Calculated properties

According to ωB97M-V//r²SCAN+rVV10, BCl3 adsorbed on bare bixbyite Y2O3(111) (coverage 0.52 per nm², reacted: split into BCl2 (on O) and Cl (on Y), 1 B-Cl bond opened) (remark: not checked against measurements; other products may be lower) has a reactive adsorption energy from the gas (negative if exothermic) of -4.50 eV.

At the r²SCAN+rVV10 level, MoO₂Cl₂ on a Si(100)-(2×1) slab whose dimer atoms each carry one H (coverage 0.85 per nm², reacted: split into MoOHCl2 (with H from the surface, on Si) and O (on Si), 1 Mo-O bond opened) (remark: not checked against measurements; other products may be lower) shows a reactive adsorption energy from the gas (negative if exothermic) of -1.39 eV.

At the HSE06-D3//r²SCAN+rVV10 level, MgCp2 adsorbed on dried amorphous SiO2, with strained, exposed Si and 1.4 free OH per nm² (coverage 0.69 per nm², reacted: split into MgC5H5 (on O) and C5H5 (on Si), 5 Mg-C bonds opened) (remark: the same calculation in r2SCAN+rVV10 missed its lab check; one small patch, and a learned potential made the glass; the surface is metastable, as it has a lower form; other products may be lower) shows a reactive adsorption energy from the gas (negative if exothermic) of -2.65 eV.

At the vdW-DF2 level, acetic acid adsorbed on bare NiSi(010), in the setting Pnma, whose b is the shortest axis (coverage 0.89 per nm², reacted: split into C2H3O (on Ni and Si) and OH (on Si), 1 C-O bond opened) (remark: not checked against measurements; the thin slab distorts; the surface is metastable, as it has a lower form; other products may be lower) shows a reactive adsorption energy from the gas (negative if exothermic) of -2.12 eV.

According to rev-vdW-DF2, Si2H6 adsorbed on bare Ta(110) (coverage 0.81 per nm², reacted: split into Si2H2 (on Ta) and 4 × H (on Ta), 4 Si-H bonds opened) (remark: the same calculation in r2SCAN+rVV10 missed its lab check) has a reactive adsorption energy from the gas (negative if exothermic) of -6.45 eV.

According to RPBE-D3//r²SCAN+rVV10, trisilylamine adsorbed on bare α-Al2O3(0001) (coverage 0.73 per nm², reacted: split into Si3NH8 (on Al and O) and H (on Al), 1 Si-H bond opened) (remark: not checked against measurements; other products may be lower) has a reactive adsorption energy from the gas (negative if exothermic) of -2.33 eV.

According to ωB97M-V//r²SCAN+rVV10, Si₀.₅Ge₀.₅(100)-(2×1) with H-capped dimers (one H per dimer atom) and adsorbed SiCl₂ (coverage 0.82 per nm², reacted: its Si on 1 Ge and 1 Si, inserted into a surface bond, and in the surface 1 Ge-Si bond opened) (remark: not checked against measurements; one random arrangement of the alloy; other products may be lower) has a reactive adsorption energy from the gas (negative if exothermic) of -2.01 eV.

At the r²SCAN+rVV10 level, SiMeCl3 adsorbed on bare TiN(100) (coverage 0.86 per nm², reacted: split into SiCH3Cl2 (on Ti) and Cl (on Ti), 1 Si-Cl bond opened) (remark: this method missed its lab check; other products may be lower) shows a reactive adsorption energy from the gas (negative if exothermic) of -2.44 eV.